Computed values

PET-MAD-S 1.6 (machine-learned potential) predicts that CdSiAs$_2$ (space group R3m) has an elastic constant C44 of 25.05 GPa, a Poisson's ratio (Hill average) of 0.327, a longitudinal speed of sound in a polycrystal of 4.285 km/s, a transverse speed of sound in a polycrystal of 2.175 km/s and an elastic Debye temperature of 248.3 K.